FeCuPb2Sr2O6 (space group Pnc2) was studied in r²SCAN+U, where its E_form equals -1.94 eV/atom.

MgTeF6 (space group R-3) was studied in DFT (r2SCAN), where its E_form equals -2.73 eV/atom.

Within DFT (r2SCAN), Y2SeS2 (space group Pnma) is found to have an E_form of -2.30 eV/atom.

Within DFT (r2SCAN), LiBaPO4 (lithium barium phosphate) (space group P6_3) is found to have an E_form of -2.93 eV/atom.

Within r²SCAN+U, BaCoTeO6 (space group P312) is found to have an E_form of -1.70 eV/atom.

the Mn-Fe-Al compound Mn2FeAl3 (space group P4/mmm) was studied in DFT-PBEsol, where its E_form equals -0.24 eV/atom.

Within DFT (r2SCAN), BaCN2 (barium cyanamide) (space group R-3c) is found to have an E_form of -0.89 eV/atom. Experiment gives BaCN2 (phase not stated) a formation enthalpy of -63.8 kcal/mol (298 K).

CaKAsO4 (space group Cmcm) was studied in DFT (r2SCAN), where its E_form equals -2.27 eV/atom.

Within DFT (r2SCAN), Ag4As2O5 (space group Pnna) is found to have an E_form of -0.68 eV/atom.

Within DFT (r2SCAN), FeH (iron monohydride) (space group Fm-3m) is found to have an E_form of 0.06 eV/atom.

Within DFT (r2SCAN), LiMgAs (space group P4/nmm) is found to have an E_form of -0.76 eV/atom.

Fe2Sr2Si2C (space group C2/m) was studied in DFT (r2SCAN), where its E_form equals -0.23 eV/atom.

KO3 (potassium ozonide) (space group I4/mcm) was studied in DFT (r2SCAN), where its E_form equals -0.67 eV/atom. Experiment gives KO3 (I4/mcm) a formation enthalpy of -260.2 kJ/mol (298 K).

SrAg2SiS4 (space group I222) was studied in r²SCAN+rVV10, where its E_form equals -1.02 eV/atom.

SrAuO2 (strontium gold oxide) (space group C2/m) was studied in hybrid DFT (HSE06), where its E_form equals -1.49 eV/atom.

Within DFT (r2SCAN), α-strontium cyanamide (space group Pnma) is found to have an E_form of -0.98 eV/atom. Experiment gives SrCN2 (phase not stated) a formation enthalpy of -72.5 kcal/mol (298 K).

Within DFT (r2SCAN), Na4GeO4 (sodium orthogermanate) (space group P-1) is found to have an E_form of -1.87 eV/atom.

Within DFT (r2SCAN), Li2InAlS4 (space group I-4) is found to have an E_form of -1.30 eV/atom.

Within DFT (r2SCAN), C4H4N8 (space group P21/c) is found to have an E_form of 0.33 eV/atom.

the Mg-In compound Mg3In5 (space group I4/mmm) was studied in DFT (r2SCAN), where its E_form equals -0.10 eV/atom.

Within DFT (r2SCAN), Zr5Sn3Si (space group P63/mcm) is found to have an E_form of -0.77 eV/atom.

AlSiO3 (space group P-31m) was studied in DFT (r2SCAN), where its E_form equals -2.94 eV/atom.

MgSr3Sb2O9 (space group P-3m1) was studied in DFT (r2SCAN), where its E_form equals -2.54 eV/atom.

In2AlAsSe2S (space group Cm) was studied in r²SCAN+rVV10, where its E_form equals -0.67 eV/atom.